Simulation summary

Hg1 Se1 Te3 Zn3 [R3m, rhombohedral], under 2 GPa; Stillinger-Weber (force field) (remark: without LO-TO splitting); highest zone-center phonon: 312 cm-1
half-Heusler TiIrAs; PET-OMat-S (machine-learned potential); longitudinal speed of sound in a polycrystal: 4.761 km/s; transverse speed of sound in a polycrystal: 2.218 km/s; elastic Debye temperature: 286.0 K